AsP in P21/m, isolated sheet, layer count 2 by r2SCAN+D3(BJ) → mean distance to the nearest neighbour 2.320 Å, height between the outermost atoms 6.112 Å, mean spacing of the layers 4.670 Å
(100)-oriented GePtS surface in Pca21, 8.8-Å-thick slab by GGA-PBEsol → mean distance to the nearest neighbour 2.319 Å, distance between the film's outermost nuclei 7.241 Å, shortest distance between two atoms 2.287 Å
(10-10)-oriented Ga2Pt2Rh surface in P-3m1, 10.7-Å-thick slab by r²SCAN → mean distance to the nearest neighbour 2.479 Å, distance between the film's outermost nuclei 9.576 Å, shortest distance between two atoms 2.396 Å
AgCuAu2Sn2 in Cmme, (110) surface, 8.0 Å film by r²SCAN → mean distance to the nearest neighbour 2.685 Å, distance between the film's outermost nuclei 5.904 Å, shortest distance between two atoms 2.634 Å
(101)-oriented La3SrZn2 surface in P4/mmm, 14.5-Å-thick slab by r²SCAN → mean distance to the nearest neighbour 3.229 Å, distance between the film's outermost nuclei 12.78 Å, shortest distance between two atoms 3.006 Å
F6HgTl in P-1, isolated sheet, 1-layer-thick film by rev-vdW-DF2 → mean distance to the nearest neighbour 2.078 Å, height between the outermost atoms 2.886 Å, lattice constant a 5.589 Å, lattice constant b 5.601 Å
Pt8PdAl2 in C2/m, (100) surface, 13.3 Å film by r²SCAN → mean distance to the nearest neighbour 2.588 Å, distance between the film's outermost nuclei 12.13 Å, shortest distance between two atoms 2.480 Å
(001)-oriented CuNi4Se8 surface in F-43m, 9.9-Å-thick slab by r²SCAN → mean distance to the nearest neighbour 2.351 Å, distance between the film's outermost nuclei 7.733 Å, shortest distance between two atoms 2.323 Å
(11-20)-oriented CuLa2Si2Zn surface in P-6m2, 8.3-Å-thick slab by r²SCAN → mean distance to the nearest neighbour 2.588 Å, distance between the film's outermost nuclei 6.283 Å, shortest distance between two atoms 2.330 Å
NbRu3Ge2 in P4/mmm, (101) surface, 5.7 Å film by r²SCAN → mean distance to the nearest neighbour 2.518 Å, distance between the film's outermost nuclei 4.658 Å, shortest distance between two atoms 2.495 Å
Ta4In in I4/m, (001) surface, 6.9 Å film by r²SCAN → mean distance to the nearest neighbour 2.709 Å, distance between the film's outermost nuclei 5.550 Å, shortest distance between two atoms 2.632 Å
(110)-oriented Al4Ir3Pt surface in P4/mmm, 8.2-Å-thick slab by r²SCAN → mean distance to the nearest neighbour 2.570 Å, distance between the film's outermost nuclei 6.428 Å, shortest distance between two atoms 2.529 Å
(100)-oriented Ba6InMg2 surface in Fmmm, 12.1-Å-thick slab by r²SCAN → mean distance to the nearest neighbour 3.606 Å, distance between the film's outermost nuclei 9.341 Å, shortest distance between two atoms 3.525 Å
(100)-oriented Pd2SnTi surface in I4/mmm, 8.5-Å-thick slab by r²SCAN → mean distance to the nearest neighbour 2.706 Å, distance between the film's outermost nuclei 6.781 Å, shortest distance between two atoms 2.660 Å
AlNbO4 in I41md, (110) surface, 9.1 Å film by HSE → mean distance to the nearest neighbour 1.847 Å, distance between the film's outermost nuclei 8.764 Å, shortest distance between two atoms 1.814 Å
(11-20)-oriented MgPbSe3Sn surface in P3m1, 6.2-Å-thick slab by HSE → mean distance to the nearest neighbour 2.645 Å, distance between the film's outermost nuclei 4.411 Å, shortest distance between two atoms 2.483 Å